Simulation summary

Calculations on the praseodymium ruthenium iridium silicide Pr<sub>2</sub>RuIrSi<sub>2</sub> [P-4m2] with r2SCAN yield a V/N of 21 A^3/atom. Calculations on ordered CdTe<sub>0.5</sub>Se<sub>0.5</sub> [R3m] with phonons at Γ and the response to a field (r2SCAN+rVV10) yield a total (electronic + ionic) dielectric constant passed to AMSET of 10.5 and an effective polar-optical-phonon (POP) energy of 23 meV. Calculations on Nb<sub>2</sub>Te<sub>2</sub>S [P2<sub>1</sub>/m] with r2SCAN yield a V/N of 23 A^3/atom. Calculations on Y3ThBi4 [Cmmm] with r2SCAN yield a V/N of 32 A^3/atom. With r2SCAN+rVV10, we obtain for the palladium platinum telluride PdPtTe [P4/nmm] a heat of formation of -0.1 eV atom⁻¹. With r2SCAN, we obtain for the rubidium sodium oxide RbNaO [P4/nmm] a mass density of 3.82 g/cm3 and an energy relative to competing phases of -6 meV per atom. With HSE06+D3, we obtain for ordered TlSe<sub>0.5</sub>S<sub>0.5</sub> [Fmmm] a V/N of 26 A^3/atom. As measured, GaAs (F-43m) has a thermal conductivity of 0.46 W/(cm K) (high resistivity). With Boltzmann equation in the hybrid HSE06, we obtain for zinc-blende GaAs [F-43m] a wave-like tunneling fraction of κ<sub>L</sub> at 300 K from the Boltzmann transport equation with HSE06 of 0.28 %, a ratio of maximum to minimum directional lattice thermal conductivity at 300 K from the Boltzmann transport equation with HSE06 of 1.00, a lowest principal lattice thermal conductivity (LTC) at 300 K from an HSE06 phonon BTE calculation of 45.05 W/m·K, a mean ratio of phonon linewidth to phonon frequency at 300 K from the Boltzmann equation with HSE06 force constants of 0.48 % and an average lattice thermal conductivity at 300 K (HSE06) of 45.1 W/m·K. In the lab, Mn6CaSiO12 (I41/acd) shows a density of 4.65 g/cm³ (neltnerite, X-ray cell). With r2SCAN+U, we obtain for neltnerite (Mn<sub>6</sub>CaSiO<sub>12</sub>) a mass density of 4.59 g/cm3 and an energy relative to competing phases of -12 meV per atom. With HSE06, we obtain for AlScCO [R-3m] a magnetic moment of 0.0 Bohr magnetons per atom. Calculations on Ta4NbC4 [I4/m] with r2SCAN yield a bulk modulus of 282 GPa. With AMSET without the carriers' screening of phonons (r2SCAN's bands fitted to HSE06's, with spin-orbit coupling), we obtain for stannite ZnCu<sub>2</sub>SiTe<sub>4</sub> [I-42m] an AMSET-predicted Seebeck coefficient α at 600 K for 10¹⁹ cm⁻³ electron doping of -279 μV K⁻¹, a polar optical phonon scattering rate of electrons in the pure crystal at 600 K of 24.4 per ps, a POP share of the total electron scattering rate at 600 K (pure crystal) of 80 % and an electrical conductivity σ calculated with AMSET for 10¹⁹ cm⁻³ electron doping at 600 K of 231 S/cm.